Simulation summary

- wurtzite gallium nitride, +3.6% biaxial strain in the (11-20) plane, other dimensions held: Tersoff (force field) strain-induced change in total energy 40.98 meV/atom, mean in-plane stress σ∥ (positive = tensile) 14.82 GPa
- lithium disilicate in Ccc2, No. 37, +1% biaxial strain in the (001) plane: PET-MAD-S 1.6 (machine-learned potential) strain-induced change in total energy 1.252 meV/atom, mean in-plane stress σ∥ (positive = tensile) 1.795 GPa
- ordered W0.5Mo0.5O3 in P4mm, No. 99, -2.4% biaxial strain in the (001) plane, other dimensions held: PET-OMat-S (machine-learned potential) strain-induced change in total energy 26.41 meV/atom, mean in-plane stress σ∥ (positive = tensile) -12.82 GPa
- O4SnZr in P-3m1, No. 164, +1.5% biaxial strain in the (0001) plane: DFT-LDA strain-induced change in total energy 7.649 meV/atom, mean in-plane stress σ∥ (positive = tensile) 6.237 GPa
- HSi in P-3m1, No. 164, -3% biaxial strain in the (0001) plane: PET-MAD-S 1.6+D3(BJ) (machine-learned potential) strain-induced change in total energy 12.49 meV/atom, mean in-plane stress σ∥ (positive = tensile) -4.099 GPa
- CdZn3Te4 in Amm2, +2.4% uniaxial strain along [001]: AM05 strain-induced change in total energy 2.080 meV/atom, applied uniaxial stress (σ > 0 for tension) 0.969 GPa
- SSb2Te2 in C2/m, No. 12, +0.75% shear strain between [010] and [100]: PET-OMat-S+D3(BJ) (machine-learned potential) strain-induced change in total energy 0.118 meV/atom, shear component of the stress tensor 0.171 GPa
- MoO9W2 in Cmmm, No. 65, -4.5% biaxial strain in the (001) plane, other dimensions held: PET-OMat-S (machine-learned potential) strain-induced change in total energy 92.17 meV/atom, mean in-plane stress σ∥ (positive = tensile) -23.13 GPa
- silicon carbide in P3m1, No. 156, +1.2% biaxial strain in the (10-10) plane: GGA-PBEsol strain-induced change in total energy 4.794 meV/atom, mean in-plane stress σ∥ (positive = tensile) 6.327 GPa
- indium sulfide in R-3m, No. 166, +1.5% biaxial strain in the (0001) plane, other dimensions held: PBE+D3(BJ) strain-induced change in total energy 4.584 meV/atom, mean in-plane stress σ∥ (positive = tensile) 2.221 GPa
- Co2InZr2 in P4/mbm, No. 127, +3% uniaxial strain along [100]: GGA-PBEsol strain-induced change in total energy 5.736 meV/atom, applied uniaxial stress (σ > 0 for tension) 3.618 GPa
- SrAgSF in P4/nmm, -3.6% uniaxial strain along [001]: PBEsol+D3(BJ) strain-induced change in total energy 3.990 meV/atom, applied uniaxial stress (σ > 0 for tension) -1.987 GPa
- ordered Cd0.5Hg0.5Se in P3m1, No. 156, -1.5% biaxial strain in the (11-20) plane: Stillinger-Weber (force field) strain-induced change in total energy 3.666 meV/atom, mean in-plane stress σ∥ (positive = tensile) -1.418 GPa
- Al2As2GaP in P3m1, No. 156, +2% biaxial strain in the (0001) plane, other dimensions held: GGA-PBEsol strain-induced change in total energy 9.758 meV/atom, mean in-plane stress σ∥ (positive = tensile) 3.475 GPa
- AuPd in R-3m, No. 166, +2.25% biaxial strain in the (10-10) plane: PET-MAD-S 1.6 (machine-learned potential) strain-induced change in total energy 6.900 meV/atom, mean in-plane stress σ∥ (positive = tensile) 3.101 GPa
- AlBSb2 in R3m, No. 160, +0.5% biaxial strain in the (0001) plane: vdW-DF-C09 strain-induced change in total energy 0.513 meV/atom, mean in-plane stress σ∥ (positive = tensile) 0.675 GPa
- half-Heusler HfNiSi, +2.25% uniaxial strain along [001], other dimensions held: optB86b-vdW strain-induced change in total energy 6.513 meV/atom, applied uniaxial stress (σ > 0 for tension) 5.788 GPa
- K4ZnP2 in R-3m, +1.5% shear strain between [0001] and [1-100]: MACE-MPA-0 (machine-learned potential) strain-induced change in total energy 0.132 meV/atom, shear component of the stress tensor 0.083 GPa
- PtS4Zr in P2/m, No. 10, +6.75% shear strain between [010] and [001]: vdW-DF-cx strain-induced change in total energy 10.80 meV/atom, shear component of the stress tensor 2.612 GPa
- ordered Cd0.25Zn0.75O in P3m1, No. 156, +1.5% biaxial strain in the (0001) plane: GGA-PBEsol strain-induced change in total energy 2.599 meV/atom, mean in-plane stress σ∥ (positive = tensile) 2.575 GPa
- Mg5Co9P7 in P-6, +2% uniaxial strain along [0001], other dimensions held: PET-OMat-S (machine-learned potential) strain-induced change in total energy 3.085 meV/atom, applied uniaxial stress (σ > 0 for tension) 3.910 GPa
- layered perovskite Sr2RuO4 in I4/mmm, +1.6% biaxial strain in the (001) plane, other dimensions held: MACE-MPA-0 (machine-learned potential) strain-induced change in total energy 5.442 meV/atom, mean in-plane stress σ∥ (positive = tensile) 3.663 GPa
- zinc-blende ZnTe, +1.6% biaxial strain in the (001) plane: GGA-PBEsol strain-induced change in total energy 2.701 meV/atom, mean in-plane stress σ∥ (positive = tensile) 1.007 GPa
- Al2As3Ga in I-4m2, No. 119, +2% biaxial strain in the (001) plane, other dimensions held: GGA-PBE strain-induced change in total energy 8.187 meV/atom, mean in-plane stress σ∥ (positive = tensile) 2.727 GPa
- antimony trisulfide in R-3m, No. 166, -1.5% biaxial strain in the (0001) plane: PBE+D3(BJ) strain-induced change in total energy 3.708 meV/atom, mean in-plane stress σ∥ (positive = tensile) -1.696 GPa
- AlB3N4 in Pm, No. 6, -2% uniaxial strain along [100]: rev-vdW-DF2 strain-induced change in total energy 3.954 meV/atom, applied uniaxial stress (σ > 0 for tension) -7.810 GPa
- CsPt2Se3 in R-3m, +2% biaxial strain in the (10-10) plane, other dimensions held: PET-OMat-S (machine-learned potential) strain-induced change in total energy 3.972 meV/atom, mean in-plane stress σ∥ (positive = tensile) 1.028 GPa
- cubic CsPbBr3 in Pm-3m, -1.5% biaxial strain in the (111) plane: GGA-PBEsol strain-induced change in total energy 1.150 meV/atom, mean in-plane stress σ∥ (positive = tensile) -0.292 GPa
- α-Si3N4 in P31c, -1% biaxial strain in the (0001) plane: PET-MAD-S 1.6 (machine-learned potential) strain-induced change in total energy 3.136 meV/atom, mean in-plane stress σ∥ (positive = tensile) -4.858 GPa
- B-niobium pentoxide in C2/c, No. 15, +0.8% uniaxial strain along [010]: GGA-PBEsol strain-induced change in total energy 0.348 meV/atom, applied uniaxial stress (σ > 0 for tension) 1.170 GPa
- TaNbAsP in Imm2, +2% biaxial strain in the (001) plane, other dimensions held: PET-MAD-S 1.6 (machine-learned potential) strain-induced change in total energy 16.42 meV/atom, mean in-plane stress σ∥ (positive = tensile) 7.630 GPa
- HfTi3VN5 in Cm, +2% biaxial strain in the (100) plane: MACE-MPA-0 (machine-learned potential) strain-induced change in total energy 10.77 meV/atom, mean in-plane stress σ∥ (positive = tensile) 8.514 GPa